Computed values

| Formula | Space group | System | Method | Remark | Result |
|---|---|---|---|---|---|
| In-Ga-Zn oxide (amorphous, 10:1:1 metal atomic ratio) | - | O atom (bonded to 3 In and 1 Ga; 2.38 Å from the defect) at an O vacancy holding two H (charge +2; as one H on metal and a hydroxyl; the missing O was bonded to 2 In and 1 Ga; nearest metals Ga at 1.8 Å, In at 2.0 Å, In at 2.3 Å, In at 3.2 Å and In at 3.5 Å) | HSE06 on r²SCAN geometries | such values missed their lab check; a learned potential made the glass; the sign means little, as η is near 1 | ¹⁷O quadrupolar coupling constant C_Q 2.98 MHz |
| reaction Rh(EtCp)(chd)* + O* → Rh(cyclo[CH2CHCHCHCHCH])(EtCp)* + OH* on Rh(211) precovered with 7.9 O per nm² | - | 1.78 nm² cell, chd: 1,3-cyclohexadiene | optB88-vdW//rev-vdW-DF2 | the same calculation in rev-vdW-DF2 missed its lab check on clean surfaces' barriers; the layer rearranges into a higher form than its reference, and a lower one may exist; an adsorbate's ring lies on the surface, and has nearly left its metal; the surface itself rearranges; the barrier may be too low, as DFT didn't follow the whole path | ETS − EIS, with the reactants adsorbed separately as the initial state 0.52 eV |
| a (111) superlattice of perovskite BaTiO3 and CaTiO3 | - | 3 and 1 cation planes in turn, stress-free, space group P1, pseudocubic axes a ≤ b ≤ c, single domain at 0 K and fixed strain | DFT (LDA) | the same calculation in r2SCAN+rVV10 missed its lab check; the cell is polar, so this may be a frozen ferroelectric's response | out-of-plane dielectric constant between fields of ±1 MV/cm 153; induced polarisation at 1 MV/cm normal to the layers, in the stiffer sense 9.38 μC cm⁻²; dielectric energy density at 1 MV/cm normal to the layers, stiffer field direction 4.12 J/cm³; P_ind at 1 MV/cm along the stacking direction, softer sense 17.62 μC cm⁻²; energy density stored at 1 MV/cm normal to the layers, in the softer sense 9.42 J/cm³ |
| model 2 of the a-SiO2/a-InGaZnO4 interface with a nearby O vacancy and added H | - | distance from interface 1 into the amorphous InGaZnO4: 1.2 Å | DFT-HSE06 | one site in one model; the defect moves or rebonds away from this site; a lower state of another sort isn't counted; an unsure charge correction; a lower structure may be missing; the passivant doesn't stay bonded at the defect; its depth differs with its charge; not checked against measurements | energy gain on capture of a free H atom (positive if bound), Fermi level at the a-InGaZnO4 valence band maximum 5.15 eV; binding energy of H relative to a free H atom (positive if bound), Fermi level at midgap of amorphous InGaZnO4 3.84 eV; hydrogen binding energy (positive when bound, relative to the free atom) for EF at the bottom of the conduction band of amorphous InGaZnO4 2.52 eV |
| ZrC | Fm-3m | Co migration by the vacancy mechanism, on C's site, paired with a vacancy of C | HSE06 on r²SCAN geometries | not checked against measurements; a hybrid on so coarse a k-mesh is unreliable in a metal; activation energies built on it missed their lab check | barrier to long-range 3D migration 2.83 eV |
| 4-layer WSe2 system with the bottom-to-top layer order AbA, CaC, AbA, BcB | - | bottom-up stacking notation, uppercase anions | rev-vdW-DF2 | not checked against measurements; sensitive to the choice of valence shells | interlayer binding energy Eb per interface 22.44 meV/Å² |
| gas-phase abstraction Rh(EtCp)(chd) + CH3 → Rh(cyclo[C(CH2CH2)CHCHCHCH])(chd) + CH4 | - | chd: 1,3-cyclohexadiene | ωB97X-D3(BJ) | - | first reactant's reacting C–H bond length 1.10 angstrom; MBO of the reacting C–H bond in reactant 1 0.97; Rh Hirshfeld charge (first reactant) 0.33 e; Hirshfeld charge of the reaction-site C atom in the first reactant -0.12 e |
| magnesium aluminium oxide spinel | - | W_i center | DFT-HSE06 | - | nearest-neighbour W–O distance, charge state +4 1.95 angstrom; nearest-neighbour W–O distance, charge state +3 2.05 angstrom; nearest-neighbour W–O distance, charge state +2 2.10 angstrom; nearest-neighbour W–O distance, charge state +1 1.82 angstrom; nearest-neighbour W–O distance, charge state 0 1.82 angstrom; nearest-neighbour W–O distance, charge state -1 1.89 angstrom |
| dissociation of adsorbed N2H4 into adsorbed NH2NH and H on Mo(321) with 2.4 preadsorbed Cp ligands per nm² | - | surface cell area 1.67 nm² | rev-vdW-DF2 | this method missed its lab check on clean surfaces' barriers; the layer has a lower arrangement that the search missed; any barrier to entering the layer is left out | ETS relative to the gas-phase reactant -1.10 eV |
| niobium disilicide | #180 | vacancy-assisted Zr migration, replacing niobium, with a niobium-site vacancy as its partner | PBEsol on r²SCAN geometries | not checked against measurements | vacancy–solute binding energy, positive for attraction 0.12 eV |
| hydroxylated hexagonal La2O3(0001) with 10.0 × 10¹⁴ OH per cm² | - | band of the O-H stretch of hydrogen-bonded OH bonded to three La (one mode per cell) at the reacting site after the step O-H* + MoO2Cl2 → O-MoO2Cl* + HCl, cell area 1.2 nm² | DFT-PBEsol | such values missed their lab check in r2SCAN+rVV10; one of several forms of this termination; the product may have lower forms | harmonic frequency ω 3540 cm⁻¹ |
| non-crystalline In-Zn oxide of metal composition In:Zn = 1:5 | - | Zn atom (bonded to 4 O at 1.89 to 2.24 Å), no defects, quench #4 | r²SCAN with semicore states | such values missed their lab check; a learned potential made the glass | ⁶⁷Zn quadrupolar coupling constant C_Q 32.0 MHz |
| elemental ruthenium | #194 | ordered alloy with Be substituting for 1 of 16 Ru atoms, electrically neutral P-6m2 cell of Ru15Be, tensile test along [0001], fully relaxed apart from the imposed strain | DFT-r2SCAN | run without spin, though a magnetic state lies lower at the highest stress | energy relative to the unstrained structure at 1% tensile strain 2.0 meV atom⁻¹; energy relative to the unstrained structure at 2.5% tensile strain 12.3 meV atom⁻¹; energy relative to the unstrained structure at 5% tensile strain 46.9 meV atom⁻¹; energy relative to the unstrained structure at 7.5% tensile strain 99.3 meV atom⁻¹; energy relative to the unstrained structure at 10% tensile strain 162.8 meV atom⁻¹; energy relative to the unstrained structure at 12.5% tensile strain 229.1 meV atom⁻¹ |
| an As vacancy near the interface of pseudomorphic In0.5Ga0.5As on InP(001) | - | 0.8 Å into the In0.5Ga0.5As from interface 1 | HISS | one site in one model; shallow levels aren't counted | stable charge state q for EF anywhere in the In0.5Ga0.5As band gap 1 e |
| amorphous InGaZnO4 | - | In atom (neighbours O at 2.08, 2.12, 2.23, 2.33 and 2.35 Å; nearest metal Ga at 2.83 Å; 3.31 Å from the defect) with the most spin in its sphere at an O vacancy holding one H (charge 0; as H on metal; the missing O was bonded to 1 In, 2 Ga and 1 Zn; nearest metals Ga at 1.8 Å, Zn at 2.1 Å, In at 2.3 Å, Ga at 2.4 Å and In at 3.3 Å) | DFT-r2SCAN | not checked against measurements; a learned potential made the glass; it may ionize in a larger cell; this method's Ga and In couplings were 30 to 70% too small in two measured radicals; the isotropic part lacks core polarization; this form is never the stable one in HSE06 | ¹¹⁵In isotropic hyperfine coupling constant 3241 MHz; principal hyperfine parameter Aii of ¹¹⁵In (smallest in magnitude) 3182 MHz; intermediate-magnitude principal value of the ¹¹⁵In hyperfine tensor 3186 MHz; principal ¹¹⁵In hyperfine coupling constant of greatest magnitude 3354 MHz |
| uncovered (111) face of copper | - | C atom (bonded to 3 H and O) of intact adsorbed OCH3, adsorbate coverage of 1.14 per nm² | r²SCAN ΔSCF on r²SCAN+rVV10 geometries | not checked against measurements | EB(C 1s) + Φ(adsorbate-free surface) − EB(C 1s of C bonded to 4 H in gas-phase CH4) -0.17 eV; initial-state C 1s binding energy shift (vs. C bound to 4 H in gaseous CH4, work function of the adsorbate-free surface added) 2.50 eV; final-state (FS) term of the C 1s CLS (ref. C bound to 4 H in CH4 gas, adsorbate-free surface WF added) -2.67 eV |